Relaxed structures from a DFT study of Au at the coincidence interface of Cu(111) with O-terminated α-quartz SiO2(0001)

They can include metastable forms and reference structures, such as a clean host or a free molecule. Learned potentials proposed many of the starting structures, and made any amorphous part.

A periodic cell (AuCu86O36Si15), relaxed in r2SCAN with the first 21 atoms held:
138
Lattice="7.585 4.3792 0 -7.585 4.3792 0 0.9284 1.6236 25.1475" pbc="T T T"
Si -5.202 5.273 21.644
Si -0.145 5.273 21.644
Si 4.911 5.273 21.644
O -0.626 3.957 22.442
O 4.431 3.957 22.442
O 1.903 8.336 22.442
O -5.014 6.44 22.781
O 0.042 6.44 22.781
O 5.099 6.44 22.781
Cu -2.304 3.803 23.806
Cu 2.752 3.803 23.806
Cu 0.224 8.182 23.806
Cu 0.218 3.717 24.172
Cu -6.228 5.935 24.248
Cu -3.625 5.899 24.156
Cu -1.172 5.935 24.248
Cu 1.432 5.899 24.156
Cu 3.885 5.936 24.248
Cu 6.489 5.899 24.156
Cu -2.31 8.096 24.172
Cu 2.747 8.097 24.172
Cu -2.055 1.412 1.004
Cu 0.504 1.429 1.018
Cu -3.324 3.572 0.987
Cu 1.732 3.572 0.988
Cu -4.583 5.791 1.003
Cu -2.024 5.808 1.018
Cu 0.475 5.791 1.004
Cu 3.033 5.807 1.019
Cu -0.795 7.952 0.988
Cu -5.833 3.584 1.072
Cu -0.777 3.584 1.071
Cu 4.281 3.584 1.072
Cu -2.063 2.876 3.083
Cu 0.484 2.877 3.102
Cu 2.995 2.876 3.083
Cu -5.842 5.07 3.081
Cu -3.316 5.064 3.067
Cu -0.785 5.07 3.084
Cu 1.741 5.062 3.07
Cu 4.272 5.069 3.085
Cu 6.797 5.063 3.069
Cu -2.041 7.255 3.103
Cu 0.467 7.254 3.084
Cu 3.014 7.255 3.102
Cu -0.802 2.155 5.138
Cu -4.586 4.348 5.148
Cu -2.062 4.347 5.137
Cu 2.996 4.344 5.141
Cu -3.326 6.534 5.136
Cu 1.73 6.531 5.139
Cu 0.467 8.724 5.136
Cu 1.737 2.155 5.153
Cu 0.471 4.348 5.153
Cu 5.529 4.349 5.154
Cu -0.788 6.534 5.16
Cu 4.265 6.533 5.159
Cu 0.452 1.436 7.184
Cu -3.325 3.627 7.22
Cu -0.814 3.626 7.193
Cu 1.731 3.627 7.224
Cu 4.251 3.624 7.198
Cu -4.591 5.819 7.219
Cu -2.066 5.817 7.191
Cu 0.466 5.814 7.236
Cu 2.985 5.806 7.194
Cu 5.518 5.816 7.237
Cu -0.794 8.009 7.227
Cu 1.72 8 7.19
Cu 0.424 2.902 9.22
Cu -5.914 5.097 9.209
Cu -2.086 7.28 9.239
Cu 2.97 7.251 9.212
Cu -2.059 2.905 9.329
Cu 3.003 2.912 9.314
Cu -3.296 5.118 9.278
Cu -0.836 5.075 9.251
Cu 1.731 5.102 9.324
Cu 4.216 5.074 9.258
Cu 6.787 5.106 9.317
Cu 0.474 7.285 9.319
Cu 1.631 2.191 11.197
Cu 0.394 4.356 11.22
Cu 5.448 4.366 11.223
Cu -0.847 6.501 11.211
Cu 4.217 6.481 11.24
Au -4.676 4.389 11.325
Cu 2.933 4.332 11.442
Cu 0.33 8.697 11.45
Cu -0.852 2.161 11.466
Cu -2.063 4.336 11.469
Cu 1.65 6.494 11.501
Cu -3.328 6.599 11.471
Cu 1.018 3.235 13.32
Cu -1.483 7.613 13.311
O 2.599 4.116 13.439
Cu 3.656 7.549 13.43
O -0.517 2.273 13.49
O -2.387 4.136 13.482
O -3.034 6.68 13.507
O 2.055 6.663 13.517
O 0.095 8.496 13.458
Si -2.639 5.415 14.435
Si 2.402 5.377 14.429
Si 7.465 5.392 14.425
O 1.26 1.392 15.196
O 3.79 5.731 15.206
O -1.272 5.801 15.227
O -3.803 5.043 15.504
O 1.245 5.028 15.509
O 6.319 5.043 15.518
Si -5.199 5.317 16.267
Si -0.144 5.316 16.281
Si 4.922 5.302 16.282
O -0.611 3.934 16.964
O 4.475 3.924 16.984
O 1.929 8.318 16.965
O -5.022 6.504 17.341
O 5.083 6.499 17.346
O 0.051 6.49 17.363
Si -1.561 3.222 18.065
Si 3.501 3.221 18.071
Si 0.982 7.605 18.069
O -2.513 4.336 18.736
O 2.548 4.343 18.729
O 0.023 8.716 18.736
O -0.619 2.497 19.152
O -3.156 6.874 19.168
O 1.926 6.89 19.162
Si -2.668 5.496 19.858
Si 2.393 5.504 19.852
Si 7.449 5.501 19.853
O -6.287 5.759 20.542
O -1.233 5.755 20.544
O 3.827 5.755 20.542
O -3.768 5.018 20.931
O 1.286 5.028 20.92
O 6.344 5.026 20.925

A periodic cell (AuCu86O36Si15), relaxed in r2SCAN with the first 21 atoms held:
138
Lattice="7.585 4.3792 0 -7.585 4.3792 0 0.9284 1.6236 25.1475" pbc="T T T"
Si -5.202 5.273 21.644
Si -0.145 5.273 21.644
Si 4.911 5.273 21.644
O -0.626 3.957 22.442
O 4.431 3.957 22.442
O 1.903 8.336 22.442
O -5.014 6.44 22.781
O 0.042 6.44 22.781
O 5.099 6.44 22.781
Cu -2.304 3.803 23.806
Cu 2.752 3.803 23.806
Cu 0.224 8.182 23.806
Cu 0.218 3.717 24.172
Cu -6.228 5.935 24.248
Cu -3.625 5.899 24.156
Cu -1.172 5.935 24.248
Cu 1.432 5.899 24.156
Cu 3.885 5.936 24.248
Cu 6.489 5.899 24.156
Cu -2.31 8.096 24.172
Cu 2.747 8.097 24.172
Cu -2.046 1.401 1.005
Cu 0.511 1.42 1.019
Cu -3.318 3.561 0.986
Cu 1.739 3.562 0.986
Cu -4.575 5.78 1.006
Cu -2.017 5.798 1.019
Cu 0.482 5.781 1.006
Cu 3.039 5.799 1.019
Cu -0.79 7.94 0.986
Cu -5.827 3.575 1.072
Cu -0.77 3.574 1.071
Cu 4.286 3.574 1.071
Cu -2.047 2.856 3.082
Cu 0.5 2.858 3.103
Cu 3.01 2.856 3.084
Cu -3.302 5.042 3.07
Cu 1.755 5.044 3.07
Cu 6.812 5.043 3.068
Cu -5.828 5.051 3.085
Cu -0.77 5.051 3.085
Cu 4.286 5.051 3.082
Cu -2.03 7.235 3.102
Cu 0.48 7.236 3.085
Cu 3.027 7.237 3.102
Cu -0.775 2.126 5.136
Cu -2.038 4.315 5.137
Cu 3.017 4.318 5.137
Cu 5.549 4.319 5.147
Cu -3.306 6.501 5.139
Cu 1.749 6.506 5.139
Cu 0.488 8.698 5.14
Cu 1.761 2.128 5.16
Cu -4.565 4.321 5.153
Cu 0.495 4.322 5.155
Cu -0.77 6.505 5.159
Cu 4.287 6.506 5.153
Cu 0.489 1.398 7.195
Cu -3.297 3.592 7.22
Cu -0.772 3.588 7.193
Cu 1.764 3.593 7.229
Cu 4.277 3.579 7.186
Cu -4.565 5.778 7.239
Cu -2.042 5.768 7.193
Cu 0.492 5.782 7.238
Cu 3.013 5.776 7.189
Cu 5.553 5.78 7.218
Cu -0.769 7.97 7.223
Cu 1.743 7.968 7.196
Cu 0.482 2.85 9.239
Cu 4.263 5.004 9.208
Cu -2.054 7.211 9.221
Cu 2.983 7.243 9.213
Cu -1.999 2.88 9.28
Cu 3.035 2.862 9.325
Cu -5.863 5.033 9.258
Cu -0.804 5.034 9.254
Cu -3.293 5.059 9.327
Cu 1.77 5.064 9.319
Cu 6.83 5.061 9.305
Cu 0.502 7.243 9.329
Cu 1.72 2.079 11.227
Cu 5.522 4.245 11.194
Cu -4.645 4.337 11.24
Cu 0.432 4.323 11.211
Cu -0.818 6.462 11.224
Au 4.255 6.432 11.326
Cu 0.442 8.675 11.439
Cu -0.737 2.135 11.456
Cu 2.925 4.227 11.463
Cu -2.053 4.331 11.469
Cu -3.334 6.491 11.466
Cu 1.655 6.498 11.506
Cu 1.047 3.249 13.313
Cu -1.461 7.622 13.322
Cu 3.492 7.687 13.426
O 0.087 8.56 13.43
O -0.518 2.337 13.501
O -2.487 4.169 13.46
O 2.613 4.155 13.463
O -3.028 6.715 13.496
O 1.962 6.697 13.545
Si -2.667 5.445 14.432
Si 2.377 5.417 14.443
Si 7.44 5.438 14.419
O 1.224 1.412 15.223
O -1.285 5.791 15.214
O 3.75 5.798 15.228
O 1.23 5.027 15.521
O -3.83 5.096 15.508
O 6.273 5.06 15.479
Si -5.227 5.336 16.283
Si -0.162 5.318 16.281
Si 4.891 5.319 16.272
O -0.628 3.938 16.968
O 4.441 3.929 16.952
O 1.921 8.32 16.962
O -5.05 6.507 17.371
O 0.03 6.5 17.357
O 5.085 6.485 17.364
Si -1.568 3.22 18.073
Si 3.495 3.228 18.067
Si 0.97 7.608 18.066
O -2.522 4.334 18.74
O 2.553 4.351 18.736
O 0.017 8.726 18.729
O -0.618 2.508 19.163
O -3.143 6.882 19.151
O 1.912 6.891 19.159
Si -2.667 5.504 19.853
Si 2.392 5.512 19.855
Si 7.447 5.505 19.853
O -6.29 5.758 20.545
O -1.232 5.756 20.541
O 3.824 5.765 20.548
O -3.769 5.032 20.927
O 1.288 5.03 20.924
O 6.342 5.026 20.922

A periodic cell (AuCu86O36Si15), relaxed in r2SCAN with the first 21 atoms held:
138
Lattice="7.585 4.3792 0 -7.585 4.3792 0 0.9284 1.6236 25.1475" pbc="T T T"
Si -5.202 5.273 21.644
Si -0.145 5.273 21.644
Si 4.911 5.273 21.644
O -0.626 3.957 22.442
O 4.431 3.957 22.442
O 1.903 8.336 22.442
O -5.014 6.44 22.781
O 0.042 6.44 22.781
O 5.099 6.44 22.781
Cu -2.304 3.803 23.806
Cu 2.752 3.803 23.806
Cu 0.224 8.182 23.806
Cu 0.218 3.717 24.172
Cu -6.228 5.935 24.248
Cu -3.625 5.899 24.156
Cu -1.172 5.935 24.248
Cu 1.432 5.899 24.156
Cu 3.885 5.936 24.248
Cu 6.489 5.899 24.156
Cu -2.31 8.096 24.172
Cu 2.747 8.097 24.172
Cu -2.061 1.416 1.001
Cu 0.499 1.433 1.018
Cu -3.33 3.576 0.987
Cu 1.728 3.577 0.989
Cu -4.589 5.796 1.002
Cu -2.03 5.81 1.019
Cu 0.469 5.795 1.004
Cu 3.027 5.811 1.019
Cu -0.801 7.955 0.988
Cu -5.839 3.588 1.071
Cu -0.781 3.588 1.071
Cu 4.275 3.587 1.072
Cu -2.073 2.883 3.08
Cu 0.476 2.885 3.101
Cu 2.985 2.884 3.085
Cu -5.853 5.078 3.083
Cu -3.328 5.071 3.068
Cu -0.795 5.077 3.083
Cu 1.731 5.071 3.071
Cu 4.261 5.076 3.081
Cu 6.786 5.071 3.066
Cu -2.053 7.26 3.103
Cu 0.456 7.262 3.084
Cu 3.001 7.264 3.101
Cu -0.814 2.166 5.132
Cu -2.077 4.356 5.135
Cu 2.982 4.358 5.142
Cu 5.512 4.356 5.146
Cu -3.342 6.542 5.141
Cu 1.712 6.546 5.141
Cu 4.248 6.545 5.149
Cu 0.449 8.737 5.137
Cu 1.722 2.168 5.157
Cu -4.605 4.362 5.151
Cu 0.458 4.36 5.152
Cu -0.806 6.542 5.16
Cu 0.438 1.451 7.189
Cu -3.355 3.647 7.209
Cu -0.826 3.641 7.19
Cu 1.718 3.647 7.226
Cu 4.231 3.635 7.198
Cu -4.616 5.834 7.234
Cu -2.09 5.822 7.197
Cu 0.446 5.83 7.239
Cu 2.965 5.831 7.193
Cu 5.496 5.828 7.209
Cu -0.818 8.013 7.219
Cu 1.693 8.022 7.198
Cu 0.439 2.931 9.22
Cu 4.191 5.094 9.242
Cu -2.113 7.28 9.239
Cu 2.931 7.301 9.231
Cu -2.117 2.939 9.252
Cu 2.986 2.928 9.328
Cu -5.921 5.105 9.258
Cu -3.353 5.133 9.308
Cu -0.858 5.099 9.261
Cu 1.716 5.133 9.321
Cu 6.758 5.092 9.259
Cu 0.452 7.304 9.327
Cu -4.677 4.396 11.216
Cu 0.408 4.439 11.248
Cu 5.414 4.352 11.211
Cu 4.137 6.544 11.207
Cu -0.863 6.552 11.232
Cu 1.709 2.168 11.252
Au -0.873 2.204 11.43
Cu -2.165 4.426 11.411
Cu 2.922 4.369 11.423
Cu 0.422 8.716 11.44
Cu -3.381 6.585 11.5
Cu 1.674 6.584 11.494
Cu -1.494 7.708 13.335
Cu 3.527 7.686 13.319
Cu 1.014 3.309 13.375
O -2.493 4.214 13.38
O 2.604 4.193 13.391
O 0.053 8.654 13.407
O -3.021 6.747 13.56
O 2.004 6.726 13.557
O -0.515 2.457 13.84
Si -2.606 5.442 14.426
Si 2.451 5.43 14.424
Si 7.502 5.446 14.522
O -1.17 5.739 15.13
O 3.878 5.741 15.14
O -6.225 5.671 15.225
O 1.345 5.042 15.549
O 6.385 4.968 15.603
O -3.691 5.058 15.572
Si -5.108 5.283 16.317
Si -0.083 5.322 16.258
Si 4.956 5.311 16.277
O -0.561 3.968 16.988
O 4.448 3.963 16.994
O 2.04 8.288 17.035
O 0.062 6.538 17.304
O 5.11 6.535 17.313
O -4.993 6.49 17.376
Si -1.541 3.247 18.056
Si 3.507 3.234 18.088
Si 0.998 7.609 18.072
O -2.504 4.355 18.725
O 0.041 8.738 18.714
O 2.535 4.332 18.753
O -0.623 2.508 19.157
O -3.129 6.902 19.18
O 1.873 6.865 19.2
Si 7.448 5.508 19.846
Si -2.661 5.509 19.854
Si 2.384 5.491 19.874
O -6.293 5.761 20.55
O -1.223 5.755 20.54
O 3.822 5.759 20.548
O -3.769 5.028 20.922
O 6.34 5.025 20.913
O 1.296 5.004 20.955

A periodic cell (AuCu86O36Si15), relaxed in r2SCAN with the first 21 atoms held:
138
Lattice="7.585 4.3792 0 -7.585 4.3792 0 0.9284 1.6236 25.1475" pbc="T T T"
Si -5.202 5.273 21.644
Si -0.145 5.273 21.644
Si 4.911 5.273 21.644
O -0.626 3.957 22.442
O 4.431 3.957 22.442
O 1.903 8.336 22.442
O -5.014 6.44 22.781
O 0.042 6.44 22.781
O 5.099 6.44 22.781
Cu -2.304 3.803 23.806
Cu 2.752 3.803 23.806
Cu 0.224 8.182 23.806
Cu 0.218 3.717 24.172
Cu -6.228 5.935 24.248
Cu -3.625 5.899 24.156
Cu -1.172 5.935 24.248
Cu 1.432 5.899 24.156
Cu 3.885 5.936 24.248
Cu 6.489 5.899 24.156
Cu -2.31 8.096 24.172
Cu 2.747 8.097 24.172
Cu -2.048 1.409 1.002
Cu 0.51 1.427 1.015
Cu -3.32 3.57 0.988
Cu 1.738 3.57 0.988
Cu -4.576 5.788 1.005
Cu -2.018 5.805 1.018
Cu 0.48 5.787 1.005
Cu 3.038 5.806 1.018
Cu -0.791 7.949 0.986
Cu -5.829 3.581 1.07
Cu -0.772 3.582 1.07
Cu 4.286 3.582 1.07
Cu -2.053 2.871 3.08
Cu 0.496 2.872 3.097
Cu 3.009 2.872 3.082
Cu -5.831 5.066 3.078
Cu -3.305 5.059 3.071
Cu -0.775 5.063 3.084
Cu 1.752 5.058 3.071
Cu 4.283 5.067 3.08
Cu 6.808 5.059 3.064
Cu 0.477 7.249 3.081
Cu -2.031 7.25 3.099
Cu 3.021 7.252 3.102
Cu -0.784 2.149 5.13
Cu 1.761 2.152 5.146
Cu -2.047 4.336 5.141
Cu 3.017 4.342 5.139
Cu 5.544 4.342 5.145
Cu -3.305 6.528 5.139
Cu 1.742 6.525 5.141
Cu 0.484 8.716 5.131
Cu -4.573 4.345 5.15
Cu 0.489 4.338 5.151
Cu -0.774 6.52 5.155
Cu 4.275 6.531 5.152
Cu 0.503 1.438 7.158
Cu -3.313 3.626 7.224
Cu -0.789 3.618 7.197
Cu 1.765 3.625 7.215
Cu 4.272 3.615 7.203
Cu -4.56 5.814 7.223
Cu -2.049 5.798 7.2
Cu 0.486 5.798 7.236
Cu 3.002 5.804 7.198
Cu 5.517 5.822 7.2
Cu -0.776 7.971 7.198
Cu 1.742 7.989 7.197
Cu 0.498 2.945 9.227
Cu -5.797 5.063 9.24
Cu 2.997 7.253 9.242
Cu 3.019 2.891 9.333
Cu -2.06 2.955 9.335
Cu -3.303 5.093 9.33
Cu -0.817 5.077 9.264
Cu 1.755 5.09 9.329
Cu 4.195 5.053 9.274
Cu -2.098 7.223 9.262
Cu 0.531 7.227 9.345
Au 6.821 5.099 9.365
Cu 1.677 2.097 11.222
Cu -4.646 4.332 11.232
Cu 0.398 4.345 11.233
Cu -0.839 6.492 11.244
Cu 4.218 6.487 11.231
Cu 5.401 4.315 11.312
Cu -2.113 4.323 11.455
Cu 2.922 4.3 11.454
Cu -3.372 6.514 11.486
Cu 1.709 6.514 11.48
Cu 0.446 8.666 11.546
Cu -0.842 2.167 11.566
Cu 1.029 3.227 13.321
Cu 3.567 7.611 13.323
O -2.451 4.14 13.445
O 2.6 4.128 13.446
Cu -1.478 7.601 13.361
O -3.043 6.679 13.514
O 2.017 6.671 13.503
O 0.086 8.511 13.506
O -0.527 2.302 13.553
Si -2.661 5.402 14.431
Si 2.399 5.397 14.426
Si 7.456 5.409 14.471
O 1.256 1.405 15.231
O -1.276 5.767 15.204
O 3.784 5.756 15.199
O -3.809 5.039 15.516
O 1.247 5.044 15.512
O 6.309 5.046 15.553
Si -5.2 5.308 16.29
Si -0.15 5.309 16.276
Si 4.898 5.315 16.289
O -0.611 3.926 16.962
O 4.442 3.933 16.977
O 1.922 8.301 16.966
O -5.017 6.48 17.376
O 0.025 6.491 17.355
O 5.061 6.506 17.36
Si -1.567 3.223 18.067
Si 3.496 3.22 18.081
Si 0.966 7.596 18.069
O -2.51 4.348 18.733
O 2.537 4.334 18.739
O 0.017 8.715 18.734
O -0.624 2.497 19.154
O -3.141 6.891 19.174
O 1.907 6.877 19.161
Si -2.664 5.506 19.858
Si 2.39 5.5 19.857
Si 7.447 5.5 19.853
O -6.289 5.757 20.542
O -1.228 5.758 20.542
O 3.826 5.756 20.541
O -3.769 5.025 20.926
O 1.289 5.024 20.931
O 6.344 5.025 20.926

A periodic cell (AuCu86O36Si15), relaxed in r2SCAN with the first 21 atoms held:
138
Lattice="7.585 4.3792 0 -7.585 4.3792 0 0.9284 1.6236 25.1475" pbc="T T T"
Si -5.202 5.273 21.644
Si -0.145 5.273 21.644
Si 4.911 5.273 21.644
O -0.626 3.957 22.442
O 4.431 3.957 22.442
O 1.903 8.336 22.442
O -5.014 6.44 22.781
O 0.042 6.44 22.781
O 5.099 6.44 22.781
Cu -2.304 3.803 23.806
Cu 2.752 3.803 23.806
Cu 0.224 8.182 23.806
Cu 0.218 3.717 24.172
Cu -6.228 5.935 24.248
Cu -3.625 5.899 24.156
Cu -1.172 5.935 24.248
Cu 1.432 5.899 24.156
Cu 3.885 5.936 24.248
Cu 6.489 5.899 24.156
Cu -2.31 8.096 24.172
Cu 2.747 8.097 24.172
Cu -2.048 1.407 1.002
Cu 0.51 1.425 1.017
Cu -3.319 3.568 0.986
Cu 1.739 3.568 0.987
Cu -4.577 5.787 1.005
Cu -2.018 5.804 1.016
Cu 0.481 5.787 1.004
Cu 3.039 5.805 1.017
Cu -0.791 7.946 0.987
Cu -5.829 3.581 1.072
Cu -0.771 3.58 1.068
Cu 4.285 3.579 1.071
Cu -2.05 2.868 3.079
Cu 0.497 2.869 3.097
Cu 3.007 2.868 3.085
Cu -5.832 5.063 3.084
Cu -3.305 5.055 3.066
Cu -0.773 5.062 3.078
Cu 1.756 5.057 3.068
Cu 4.285 5.062 3.08
Cu 6.809 5.053 3.066
Cu -2.032 7.245 3.103
Cu 0.479 7.246 3.086
Cu 3.026 7.249 3.099
Cu -0.78 2.14 5.13
Cu -4.574 4.341 5.148
Cu -2.044 4.336 5.13
Cu 0.496 4.342 5.14
Cu 3.02 4.337 5.139
Cu 5.546 4.329 5.147
Cu -3.312 6.518 5.141
Cu 1.752 6.526 5.139
Cu 0.482 8.712 5.141
Cu 1.753 2.147 5.157
Cu -0.772 6.518 5.156
Cu 4.284 6.522 5.15
Cu 0.483 1.414 7.196
Cu -3.326 3.627 7.195
Cu -0.758 3.623 7.157
Cu 1.767 3.621 7.216
Cu 4.271 3.603 7.201
Cu -4.577 5.807 7.236
Cu -2.05 5.8 7.196
Cu 0.5 5.808 7.224
Cu 3.012 5.799 7.201
Cu 5.545 5.771 7.199
Cu -0.772 7.981 7.225
Cu 1.739 7.99 7.202
Cu 0.536 2.876 9.227
Cu -0.777 5.124 9.242
Cu -2.067 7.265 9.245
Cu 3.023 2.889 9.335
Cu 4.212 5.021 9.274
Cu 6.853 5.034 9.331
Cu -5.86 5.052 9.263
Cu -3.32 5.143 9.341
Cu 1.754 5.086 9.329
Cu 2.944 7.247 9.261
Cu 0.497 7.268 9.336
Au -2.024 2.892 9.359
Cu 1.693 2.095 11.236
Cu -4.645 4.335 11.241
Cu 0.399 4.334 11.22
Cu 5.467 4.337 11.233
Cu -0.84 6.491 11.235
Cu 4.165 6.442 11.308
Cu -2.113 4.338 11.534
Cu 2.93 4.294 11.456
Cu -3.355 6.531 11.487
Cu 1.684 6.516 11.485
Cu 0.426 8.686 11.461
Cu -0.817 2.129 11.559
Cu 1.024 3.24 13.321
Cu -1.483 7.623 13.326
O 2.596 4.138 13.446
Cu 3.539 7.634 13.356
O -0.531 2.313 13.546
O -2.469 4.144 13.487
O -3.04 6.695 13.515
O 1.995 6.681 13.518
O 0.084 8.533 13.452
Si -2.663 5.429 14.449
Si 2.391 5.404 14.43
Si 7.452 5.407 14.448
O 1.245 1.394 15.226
O -1.274 5.784 15.215
O 3.777 5.767 15.2
O 1.244 5.039 15.517
O 6.298 5.031 15.522
O -3.812 5.076 15.535
Si -5.214 5.32 16.296
Si -0.15 5.313 16.282
Si 4.898 5.31 16.277
O -0.615 3.93 16.964
O 4.435 3.928 16.965
O 1.926 8.307 16.972
O -5.048 6.497 17.381
O 0.033 6.491 17.363
O 5.077 6.494 17.353
Si -1.567 3.22 18.067
Si 3.49 3.224 18.076
Si 0.969 7.601 18.074
O -2.516 4.339 18.733
O 2.544 4.345 18.74
O 0.015 8.72 18.733
O -0.623 2.501 19.157
O -3.144 6.884 19.16
O 1.909 6.887 19.17
Si -2.666 5.502 19.854
Si 2.391 5.507 19.86
Si 7.446 5.503 19.854
O -6.29 5.757 20.543
O -1.23 5.755 20.54
O 3.826 5.761 20.544
O -3.769 5.027 20.925
O 1.29 5.025 20.931
O 6.343 5.024 20.925

A periodic cell (AuCu86O36Si15), relaxed in r2SCAN with the first 21 atoms held:
138
Lattice="7.585 4.3792 0 -7.585 4.3792 0 0.9284 1.6236 25.1475" pbc="T T T"
Si -5.202 5.273 21.644
Si -0.145 5.273 21.644
Si 4.911 5.273 21.644
O -0.626 3.957 22.442
O 4.431 3.957 22.442
O 1.903 8.336 22.442
O -5.014 6.44 22.781
O 0.042 6.44 22.781
O 5.099 6.44 22.781
Cu -2.304 3.803 23.806
Cu 2.752 3.803 23.806
Cu 0.224 8.182 23.806
Cu 0.218 3.717 24.172
Cu -6.228 5.935 24.248
Cu -3.625 5.899 24.156
Cu -1.172 5.935 24.248
Cu 1.432 5.899 24.156
Cu 3.885 5.936 24.248
Cu 6.489 5.899 24.156
Cu -2.31 8.096 24.172
Cu 2.747 8.097 24.172
Cu -2.042 1.395 1.005
Cu 0.516 1.414 1.016
Cu -3.314 3.555 0.984
Cu 1.743 3.555 0.984
Cu -4.569 5.774 1.005
Cu -2.012 5.793 1.017
Cu 0.487 5.774 1.005
Cu 3.043 5.793 1.017
Cu -0.786 7.934 0.983
Cu -5.823 3.569 1.068
Cu -0.767 3.568 1.069
Cu 4.29 3.569 1.069
Cu -2.04 2.845 3.081
Cu 0.507 2.846 3.098
Cu 3.019 2.845 3.081
Cu -5.819 5.04 3.078
Cu -3.292 5.033 3.067
Cu -0.762 5.039 3.081
Cu 1.764 5.03 3.067
Cu 4.293 5.041 3.081
Cu 6.82 5.032 3.064
Cu -2.021 7.226 3.098
Cu 0.489 7.223 3.078
Cu 3.035 7.226 3.098
Cu -0.766 2.109 5.133
Cu 1.773 2.11 5.149
Cu -4.55 4.305 5.143
Cu -2.026 4.301 5.137
Cu 0.505 4.3 5.148
Cu 3.03 4.3 5.137
Cu 5.561 4.306 5.144
Cu -3.29 6.49 5.138
Cu -0.755 6.489 5.148
Cu 1.763 6.486 5.132
Cu 0.502 8.68 5.128
Cu 4.297 6.491 5.154
Cu 0.505 1.375 7.181
Cu -3.28 3.573 7.218
Cu -0.763 3.563 7.196
Cu 1.779 3.566 7.218
Cu 4.299 3.569 7.194
Cu 0.51 5.747 7.216
Cu -4.542 5.761 7.218
Cu -2.018 5.755 7.192
Cu 3.03 5.752 7.192
Cu 5.558 5.763 7.22
Cu -0.754 7.949 7.203
Cu 1.769 7.944 7.18
Cu 0.497 2.823 9.232
Cu -5.812 5.018 9.22
Cu -2.027 7.205 9.237
Cu 3.029 7.201 9.227
Cu -2.001 2.847 9.314
Cu 3.068 2.846 9.302
Cu -3.252 5.041 9.296
Cu -0.775 5 9.257
Cu 1.795 5.023 9.307
Cu 4.273 5.009 9.257
Cu 6.817 5.047 9.257
Cu 0.524 7.183 9.251
Cu 1.796 2.106 11.213
Cu -4.514 4.297 11.209
Cu 0.479 4.279 11.221
Cu 5.502 4.297 11.232
Cu -0.779 6.408 11.232
Cu 4.289 6.443 11.214
Cu 1.801 6.42 11.42
Cu -3.274 6.483 11.422
Au 0.511 8.646 11.424
Cu -0.788 2.132 11.45
Cu -2.036 4.268 11.453
Cu 3.02 4.259 11.46
Cu 1.081 3.155 13.325
Cu 3.635 7.547 13.314
O -0.473 2.203 13.446
O -3.028 6.629 13.425
O 2.066 6.626 13.418
Cu -1.456 7.564 13.357
O -2.397 4.095 13.47
O 2.632 4.089 13.475
O 0.097 8.388 13.776
Si -2.692 5.383 14.403
Si 2.363 5.381 14.409
Si 7.426 5.406 14.52
O 1.189 1.503 15.305
O -1.379 5.795 15.265
O 3.681 5.79 15.269
O -3.903 5.034 15.419
O 1.144 5.048 15.421
O 6.234 5.213 15.586
Si -5.233 5.328 16.284
Si -0.204 5.312 16.268
Si 4.828 5.376 16.333
O -0.644 3.919 16.953
O 4.443 3.959 16.996
O 1.894 8.314 16.951
O -4.965 6.46 17.393
O 0.032 6.474 17.358
O 4.969 6.549 17.427
Si -1.591 3.239 18.081
Si 3.506 3.232 18.096
Si 0.96 7.595 18.062
O 2.522 4.337 18.736
O -2.5 4.392 18.742
O 0.009 8.71 18.735
O -0.635 2.495 19.148
O -3.136 6.931 19.21
O 1.91 6.885 19.154
Si 7.443 5.501 19.849
Si -2.663 5.536 19.873
Si 2.387 5.506 19.853
O -6.291 5.754 20.54
O 3.823 5.753 20.542
O -1.227 5.779 20.557
O -3.765 5.033 20.934
O 1.288 5.029 20.928
O 6.345 5.028 20.928
